First-principles data

Formula & System & Functional & Remark & Quadrupole coupling C_Q of ⁶⁷Zn [MHz] \\
\hline
reduced-density amorphous InGaZnO$_{4}$ (ρ = 4.75 g cm⁻³) & Zn atom (bonded to 4 O; to 5 O without the defect; 2.60 Å from the defect) at an O vacancy holding two H (charge +2; as one H on metal and a hydroxyl; the missing O was bonded to 2 In, 1 Ga and 1 Zn; nearest metals Ga at 1.9 Å, In at 2.2 Å, In at 2.6 Å, Zn at 2.6 Å and Zn at 3.5 Å) & LAK on r2SCAN geometries & such values missed their lab check; a learned potential made the glass & -44.7 \\
amorphous multicomponent oxide with In, Ga and Zn cations in a mole ratio of 1:1:4 & Zn atom (bonded to 4 O at 1.92 to 1.97 Å), defect-free, quenched sample 2 & LAK on r2SCAN geometries & such values missed their lab check; a learned potential made the glass & -14.9 \\
indium zinc oxide (amorphous, 1 In per 3 Zn) & Zn atom (bonded to 4 O; 3.47 Å from the defect) at an O vacancy (charge 0; the missing O was bonded to 1 In and 3 Zn; nearest metals In at 1.7 Å, Zn at 1.8 Å, Zn at 1.9 Å, Zn at 2.3 Å and Zn at 3.4 Å) & LAK on r2SCAN geometries & such values missed their lab check; a learned potential made the glass; the sign means little, as η is near 1 & -10.5 \\